SrCdBiI in R-3m / HSE06 hybrid DFT / theoretical band gap: 0.40 eV
SrMgSi in Pnma / HSE06 hybrid DFT / theoretical band gap: 0.36 eV
Hg<sub>3</sub>Te<sub>2</sub>Se in Imm2 / HSE06 hybrid DFT / theoretical band gap: 0.00 eV
Ba<sub>3</sub>Ag<sub>2</sub>P<sub>4</sub> in C2/m / HSE06 hybrid DFT / theoretical band gap: 0.00 eV
Na<sub>3</sub>AgPu<sub>2</sub>S<sub>6</sub> in C2/m / HSE06 hybrid DFT / theoretical band gap: 1.13 eV
LaBiF<sub>6</sub> in Amm2 / HSE06 hybrid DFT / theoretical band gap: 6.57 eV
cobalt monophosphide (CoP) in Cmc2<sub>1</sub> / HSE06 hybrid DFT / theoretical band gap: 0.46 eV
CaLa<sub>2</sub>Cu<sub>2</sub>O<sub>6</sub> in I4/mmm / r2SCAN meta-GGA / theoretical band gap: 0.65 eV
Sc<sub>2</sub>I<sub>2</sub>Cl in C2/m / HSE06 hybrid DFT / theoretical band gap: 1.03 eV
RuSeS in Fdd2 / HSE06 hybrid DFT / theoretical band gap: 1.43 eV
Ca2TiReO6 in P21/m / HSE06 hybrid DFT / theoretical band gap: 2.22 eV
rubidium uranyl trinitrate (RbUO<sub>2</sub>(NO<sub>3</sub>)<sub>3</sub>) in R-3c / HSE06 hybrid DFT / theoretical band gap: 4.93 eV
hexagonal germanium(IV) oxide / HSE06 hybrid DFT / theoretical band gap: 5.46 eV; vs observed: band gap 6.6 eV (hexagonal, quartz type)
Ni2IrZn8 in C2/m / r2SCAN meta-GGA / theoretical band gap: 0.00 eV
C<sub>28</sub>H<sub>34</sub>N<sub>8</sub>O<sub>4</sub>Se<sub>2</sub> in P-1 / HSE06 hybrid DFT / theoretical band gap: 3.13 eV
C<sub>12</sub>H<sub>11</sub>N<sub>5</sub>O<sub>6</sub>S in P-1 / HSE06 hybrid DFT / theoretical band gap: 3.14 eV
OsC<sub>3</sub>O<sub>3</sub>Cl<sub>2</sub> in C2/m / HSE06 hybrid DFT / theoretical band gap: 4.03 eV
Cu3Mo2O8(OH)2 in P21/c / HSE06 hybrid DFT / theoretical band gap: 3.73 eV
Fe<sub>3</sub>GaN in Cmcm / HSE06 hybrid DFT / theoretical band gap: 0.00 eV
K<sub>4</sub>Na<sub>2</sub>Fe(HF<sub>2</sub>)<sub>3</sub>F<sub>6</sub> in P2 / HSE06 hybrid DFT / theoretical band gap: 5.30 eV
InMnLaS3 in P21/m, #11 / HSE06 hybrid DFT / theoretical band gap: 2.38 eV
Mg6Sb2PN in Fm-3m / HSE06 hybrid DFT / theoretical band gap: 1.22 eV
Eu2F5 in C2/c / HSE06 hybrid DFT / theoretical band gap: 0.21 eV
YAu<sub>4</sub>Zn<sub>3</sub> in R-3m / r2SCAN meta-GGA / theoretical band gap: 0.00 eV
MnMo<sub>6</sub>Te<sub>6</sub> in C2/m / HSE06 hybrid DFT / theoretical band gap: 0.00 eV
Rb2LiHgCl5 in Cmc21 / r2SCAN+rVV10 / theoretical band gap: 3.01 eV
CrNiIr<sub>6</sub> in P4/mmm / r2SCAN meta-GGA / theoretical band gap: 0.00 eV
Ba(BrO3)2 in Fdd2 / HSE06 hybrid DFT / theoretical band gap: 6.15 eV
MgAl2Si2 in P-3m1 / HSE06 hybrid DFT / theoretical band gap: 0.00 eV
titanium pyroarsenate (TiAs<sub>2</sub>O<sub>7</sub>) in C2/c / HSE06 hybrid DFT / theoretical band gap: 4.58 eV
Ag<sub>7</sub>S<sub>2</sub>ClF<sub>2</sub> in Imm2 / HSE06 hybrid DFT / theoretical band gap: 1.32 eV
RbCuCl<sub>4</sub> in C2/c / HSE06 hybrid DFT / theoretical band gap: 1.85 eV